Computed values

| Crystal | Space group | System | Functional | Result |
|---|---|---|---|---|
| ZnO | - | vanadium substituting for Zn, charge +2, spin 1/2, about Cs symmetry, nucleus: Zn with 4 O at 1.94 to 2.10 Å, 3.28 Å from the atom with the most spin, mean of 4 alike | DD-PBE0 on HSE06 geometries | eQV_zz/h (⁶⁷Zn) 23.0 MHz; ∫(ρ↑ − ρ↓) dV over the atom's Voronoi cell 0.002 electrons |
| InGaZnO4 | P2/m | Co on Ga's site, Ga and Zn ordered in rows, charge 0, spin 2, about Cs symmetry, nucleus: Zn with 4 O at 1.98 to 2.01 Å, 3.34 Å from the atom with the most spin, mean of 2 alike | DFT-HSE06 | eQV_zz/h (⁶⁷Zn) -5.66 MHz; EFG asymmetry (V$_{xx}$ − V$_{yy}$)/V$_{zz}$ 0.44; ∫(ρ↑ − ρ↓) dV over the atom's Voronoi cell 0.006 electrons; net s-electron spin within the atom's projector augmented-wave sphere 0.001 electrons; p-projected spin magnetization within the atom's PAW sphere 0.002 electrons; d-orbital spin population in the atom's PAW sphere 0.004 electrons |